ferroelectric orthorhombic HfO2, Hf-site Si neighboring O-site F, charge 0, spin 1/2, on the O site with 3 Hf at a mean 2.10 Å, about C1 symmetry, nucleus: Hf with 7 O at 2.02 to 2.26 Å, 3.39 Å from the atom with the most spin by hybrid DFT (HSE06) (remark: this charge is never the stable one; the electron may be partly the host's own) => N↑ − N↓ in the atom's Voronoi cell 0.009 electrons, p-projected spin magnetization within the atom's PAW sphere 0.001 electrons, d-projected spin magnetization within the atom's PAW sphere 0.008 electrons
4H-SiC (P63mc), As on Si's site next to Sc on Si's site, 4H polytype, charge +1, spin 1/2, on the hexagonal site of Si and the quasi-cubic site of Si, about Cs symmetry, nucleus: Sc with 5 C at 2.09 to 2.89 Å, part of the defect, 2.16 Å from the atom with the most spin by DD-PBE0 on HSE06 geometries => N↑ − N↓ in the atom's Voronoi cell 0.099 electrons